Calculated properties

Al7ZnSr2 (P-4m2, No. 115) / SevenNet-0 (machine-learned potential) (remark: without LO-TO splitting) / highest optical phonon frequency at Γ 306 cm⁻¹
Ti6HfAl (P-6m2) / DFT (r2SCAN) (remark: without LO-TO splitting) / highest optical phonon frequency at Γ 284 cm⁻¹
Ga4Al3P7 (R3m) / DFT (PBEsol) (remark: without LO-TO splitting) / highest optical phonon frequency at Γ 462 cm⁻¹
IrSiSe (P2_1/c, No. 14) / DFT (PBEsol) (remark: without LO-TO splitting) / highest optical phonon frequency at Γ 507 cm⁻¹
CdSrO2 (Pnma, No. 62), fixed SrZnO2 cell / DFT (r2SCAN) (remark: without LO-TO splitting) / highest optical phonon frequency at Γ 611 cm⁻¹
Ga4SnBi2Se (I-42m), on the lattice of Ga4SnSb2Se / DFT (PBEsol) (remark: without LO-TO splitting) / highest optical phonon frequency at Γ 223 cm⁻¹
BiSnIn2Cu (P3m1, No. 156) / hybrid DFT (HSE06) (remark: without LO-TO splitting) / highest optical phonon frequency at Γ 154 cm⁻¹
SnRuLa (P4/nmm, No. 129) / DFT (PBEsol) (remark: without LO-TO splitting) / highest optical phonon frequency at Γ 207 cm⁻¹